Formula & Symmetry & Method & Result \\
\hline
Cs3SbO3 & P213 & r2SCAN+rVV10 and r2SCAN & wavenumber of the most intense Raman band 591 cm-1; percent area of the most intense Raman band 34; Raman efficiency of the strongest peak 130 ×10⁻⁹ per cm per sr; Raman efficiency summed over all modes 380 ×10⁻⁹ per cm per sr; directionally averaged high-frequency permittivity 3.27 \\
orthorhombic SrLuCuS$_3$ & Cmcm, No. 63 & r2SCAN & highest LO frequency of the IR-active modes 300 cm-1 \\